{"compound": "ScLaGe", "space_group": "I4/mmm", "system": "at the lattice parameters of LaScSb", "method": "PBE", "remark": "doubtful: the average over energy may be far from the value at the Fermi level itself, and can even change the other way", "density of states within about 0.2 eV of the Fermi level [states/eV per atom]": 1.419}
{"compound": "Pd2GeSi", "space_group": "Pmma", "method": "PET-OMat-S (machine-learned potential)", "lowest optical phonon at the zone centre (negative if imaginary) [cm⁻¹]": 23.24}
{"compound": "Ga2Ti2LaSb", "space_group": "P4mm", "system": "at 2 GPa", "method": "PBE", "lattice constant a [Å]": 4.096, "lattice constant c [Å]": 7.803, "density [g/cm³]": 6.290, "mean distance to the nearest neighbour [Å]": 2.784, "mean distance from the La site to its 5 nearest neighbours [Å]": 3.131}
{"compound": "AlInScN3", "space_group": "P3m1", "method": "PBE", "calculated band gap [eV]": 1.70}
{"compound": "Zr2HfN3", "space_group": "P21/m", "system": "+1.5% axial strain in the [100] direction", "method": "PET-OMat-S (machine-learned potential)", "energy relative to the unstrained cell [meV/atom]": 2.342, "uniaxial stress, positive in tension [GPa]": 4.203}
{"compound": "ZnCdMg2Se4", "space_group": "Pm", "method": "PET-OMat-S (machine-learned potential)", "volume [Å³ per atom]": 26.8}
{"compound": "Mn2Fe3Co3", "space_group": "Pmm2", "system": "+3.6% uniaxial strain along [100]", "method": "MACE-MPA-0 (machine-learned potential)", "volume [Å³ per atom]": 11.1}
{"compound": "AlGaNAs", "space_group": "P3m1", "system": "+1% biaxial strain parallel to (0001)", "method": "PBEsol", "remark": "without LO-TO splitting", "highest zone-center phonon frequency [cm⁻¹]": 657}